Q: What does DFT (r2SCAN) give for Ta substituting for Hf in Hf3Si (Pm-3n) (1 in 24)?
A: The DOS within ~0.4 eV of E_F is 1.012 states/eV per atom.

Q: What does DFT (r2SCAN) give for a neutral O vacancy (site 2 of 3) in SrPO3F (P21/c) (24-atom cell)?
A: The computed maximum gap around the Fermi energy is 5.176 eV and the computed occupied-unoccupied gap is 5.176 eV.

As measured, undoped LiNbO3 (R3c) has a band gap of 4.0 eV (approximate value).
Q: What does hybrid DFT (HSE06) give for H incorporated on the Li sublattice in ferroelectric lithium niobate (R3c, rhombohedral) (1/14 substitution)?
A: The computed maximum gap around the Fermi energy is 4.893 eV and the computed occupied-unoccupied gap is 4.893 eV.

Task: estimate the DFT (r2SCAN) result for a (001)-oriented slab of Ra2AuO3 (with a thickness of about 13 Å, orientation given in the ordered crystal's own axes).
Answer: DOS within ~0.2 eV of E_F 0.070 states/eV per atom